First-principles data

1. amorphous SiO2 with 4.1 OH per nm², reaction O-[C4H12NSi]* + Hf(MeCp)2Me(OMe) → O-Hf(MeCp)2(OMe)* + [C4H12NSi]Me (Hf(MeCp)2Me(OMe) = methoxo(methyl)bis(methylcyclopentadienyl)hafnium) at a full inhibitor layer of bis(dimethylamino)dimethylsilane (bound by SiMe2(NMe2)2 + H* → SiC4H12N* + C2H7N; 2.1 per nm²), less one molecule per cell,, 1.45 nm² cell: HSE06-D3(BJ)//r²SCAN+rVV10 (remark: not checked against measurements; one patch of a glass that a learned potential made; the reference layer relaxed to a lower form; the slab has a lower form) reaction energy (from the separated reactants to the adsorbed products) -0.12 eV, reaction energy (from the separated reactants to the separated products) -0.29 eV
2. bare Co(0001) slab, reaction [C2H5O]* + MoO2Cl2 → Cl* + [C2H5O]MoO2Cl at a full inhibitor layer of ethanol (bound by EtOH → C2H5O* + ½ H2; 5.4 per nm²), slab cell with a surface area of 1.47 nm²: r²SCAN+rVV10 (remark: not checked against measurements) reaction energy (from the separated reactants to the adsorbed products) -2.07 eV
3. CH2OH* → CHOH* + H* on Ir(211): rev-vdW-DF2 (remark: not checked against measurements) reaction energy (each species adsorbed separately) -0.55 eV
4. otherwise H-covered Ge(110), reaction SiH3* + H* → SiH2* + H2(g) (elimination from an adsorbed fragment; the group's H leaves with the other site's H) at two bonded surface atoms (Ge-SiH3 and Ge-H), 1.36 nm² cell: RPBE//r²SCAN+rVV10 (remark: not checked against measurements; other bonds change too) reaction energy (to the separated products) 1.10 eV, reaction energy (to the adsorbed products, before desorption) 1.12 eV, desorption energy of the gaseous product -0.02 eV
5. the reaction cyclo[C(CHCH)CHCHCHCHCH]* → cyclo[C(CHCH)CCHCHCHCH]* + H* on Ru(10-15): optB88-vdW//rev-vdW-DF2 (remark: not checked against measurements) reaction energy (each species adsorbed separately) 0.01 eV
6. SiN(CH3)2* + H* → HN(CH3)2* + Si* on the silicon-terminated (10-12) surface of TaSi2: r²SCAN+rVV10//rev-vdW-DF2 (remark: not checked against measurements) reaction energy (each species adsorbed separately) 0.34 eV
7. decomposition of surface-bound HCOOH to surface-bound CHOH and O on Mo(110) with 8.9 coadsorbed Cl atoms per nm², lateral cell area: 1.12 nm²: optB88-vdW//rev-vdW-DF2 (remark: not checked against measurements; the layer rearranges into a higher form than its reference, and a lower one may exist) reaction energy (each species adsorbed separately) -0.27 eV
8. hydroxylated monoclinic HfO2(-111) bearing 2.3 μ1-OH, 2.3 bridging OH and 2.3 H2O per nm², etch step HBr(g) → Br (on 1 Hf) + H (on 1 O) (HBr splitting its H-Br bond, starting over Hf and O), A = 1.31 nm² per surface cell: rev-vdW-DF2//r²SCAN+rVV10 (remark: not checked against measurements) reaction energy (from the separated reactants to the product) -1.36 eV, energy of the same dissociation (from the separated reactants to its lowest product found, which may be bonded otherwise than in the equation) -1.39 eV
9. Si(100)-(2×1), with one H on each dimer atom, etch step (*Si)2(*SiH)SiF + HF(g) + H2O(g) → (*Si)2SiF2 + *SiH2 + H2O(g) (HF breaking the Si-Si dimer bond, with H2O as the proton's relay; doped with P; P in place of a subsurface Si, two bonds from the site), 1.18 nm² cell: rev-vdW-DF2//r²SCAN+rVV10 (remark: not checked against measurements; a state is metallic, and so sensitive to the k-mesh; for very heavy doping, and the dopant's effect is uncertain by about 0.1 eV) reaction energy (from the separated reactants to the separated products) -1.25 eV, reaction energy (from the separated reactants to the adsorbed products, before desorption) -1.44 eV, desorption energy of the gaseous product 0.19 eV
10. bare W(110) slab, reaction HfCl4 → HfCl3* + Cl* at a full inhibitor layer of CF3COOH (bound by CF3COOH → C2OF3* + O* + ½ H2; 3.4 per nm²), less one molecule per cell,, slab cell with a surface area of 1.48 nm²: r²SCAN+rVV10 (remark: not checked against measurements) reaction energy (from the separated reactants to the adsorbed products) -2.15 eV
11. amorphous Al2O3 surface bearing 7.2 OH groups per nm², reaction PCl3 → PCl2* + Cl*, slab cell with a surface area of 1.11 nm²: r²SCAN+rVV10 (remark: not checked against measurements; one patch of a glass that a learned potential made; other bonds change too; the slab has a lower form) reaction energy (from the separated reactants to the adsorbed products, with the surface annealed) -1.02 eV
12. Si3H8* → SiH3SiHSiH3* + H* on Si-terminated TiSi(210) (b < c < a): rev-vdW-DF2 (remark: not checked against measurements; an adsorbate has partly split) reaction energy (each species adsorbed separately) -0.15 eV
13. decomposition of adsorbed RhO(Me-amd) to adsorbed Rh(Me-amd) and adsorbed O on rhodium (111), Me-amd: N,N'-dimethylacetamidinate: RPBE//rev-vdW-DF2 (remark: this method puts whole depositions too far uphill) reaction energy (each species adsorbed separately) -0.09 eV
14. *CH3CH2CH2C → *CH3CH2CHC + *H on t-WSi2(112) (tetragonal phase, Si-terminated): rev-vdW-DF2 (remark: not checked against measurements) reaction energy (each species adsorbed separately) 0.12 eV
15. amorphous SiBCN with 8% H (modelled as Si28B24N54C8H10), reaction Si-N + NH3 → Si-NH2 + H-N of one molecule with one Si-N bond, at one 1.67 Å bond picked as typical, with the attacked Si bonded to 3 N and 1 C, and the leaving N to 3 Si at angles of 124° and 140° to the bond: rev-vdW-DF2 on r²SCAN+rVV10 geometries (remark: the same calculation in r2SCAN+rVV10 missed its lab check on reaction energies; the glass is a bond-switching model; other bonds change too; this glass's gap and easiest reactions may be those of defects; the attacked bond doesn't fully break) reaction energy (from the free gas and the empty glass, negative if favourable) 2.61 eV
16. LaF3(0001), ligand transfer F* + SiCl2(CH3)2 → Cl* + SiFCl(CH3)2, which hands Cl to a top La atom (originally bonded to 9 F), 1.33 nm² cell: rev-vdW-DF2//r²SCAN+rVV10 (remark: not checked against measurements; other bonds change too) reaction energy (from the separated reactants to the separated products) -0.48 eV, reaction energy (from the separated reactants to the adsorbed products, before desorption) -1.12 eV, desorption energy of the gaseous product 0.65 eV
17. otherwise clean 1 ML Ge/Si(001)-(2×1), reaction BH* → B* + H* (decomposition of an adsorbed fragment; the group's H moves to a surface Ge atom that is three or more bonds from its site) bridging neighbouring atoms of two dimers in one row (Ge and Ge), lateral cell area of 2.36 nm²: r²SCAN+rVV10 (remark: not checked against measurements; a state with two lone dangling bonds may have a lower, spin-polarized form; its electronic state is in doubt; the reference surface relaxed to a lower form; the surface rearranged as it relaxed) reaction energy 1.20 eV
18. CH2OH* dissociation into CHOH* and H* on the Si-terminated C49-TiSi2(021) surface (a < c < b): RPBE//rev-vdW-DF2 (remark: not checked against measurements) reaction energy (each species adsorbed separately) 0.77 eV
19. a-Si3N4 surface bearing 4.3 NH2 groups and 4.3 NH groups per nm², reaction Ru(PhEt)(Et-chd) → Ru(PhEt)* + Et-chd (Ru(PhEt)(Et-chd) = (1-ethyl-1,4-cyclohexadiene)(ethylbenzene)ruthenium) at a full inhibitor layer of acetic acid (bound by AcOH + NH2* → C2H3O2* + NH3; 4.3 per nm²), less one molecule per cell,, slab cell with a surface area of 1.16 nm²: r²SCAN+rVV10 (remark: not checked against measurements; its edge-sharing tetrahedra may be unusually reactive; one patch of a glass that a learned potential made; the separated products may be too high; the slab has a lower form) reaction energy (from the separated reactants to the separated products) 1.98 eV
20. bare (100) face of TiN, reaction Ru(chd)(CO)3 → C9H7O3Ru* + H* (by C-H scission, on the surface's metal atoms; Ru(chd)(CO)3 = tricarbonyl(1,3-cyclohexadiene)ruthenium), slab cell with a surface area of 1.16 nm²: RPBE//r²SCAN+rVV10 (remark: not checked against measurements) reaction energy (from the separated reactants to the adsorbed products, with the surface annealed) 1.05 eV
21. CCHCHCHC + O → CCHCCHC + OH reaction with all species adsorbed on Ni(111): optB88-vdW//rev-vdW-DF2 (remark: not checked against measurements) reaction energy (each species adsorbed separately) 1.03 eV
22. NiI* → Ni* + I* step on the mixed Al–Ni-terminated NiAl(110) slab: rev-vdW-DF2 (remark: this method puts whole depositions too far uphill) reaction energy (each species adsorbed separately) 0.18 eV
23. reaction Mo((CH3)3CN)2(N(CH3)2)2(NH)* + H* → Mo((CH3)3CN)2(N(CH3)2)(NH)* + HN(CH3)2* on Mo/N-terminated β-Mo2N(001): RPBE//rev-vdW-DF2 (remark: this method puts whole depositions too far uphill; the program warned about an electronic state) reaction energy (each species adsorbed separately) -1.50 eV
24. dissociation of adsorbed SiH2Cl2 into SiHCl2* and H* on Si-terminated CoSi2(111): RPBE//rev-vdW-DF2 (remark: not checked against measurements) reaction energy (each species adsorbed separately) -0.76 eV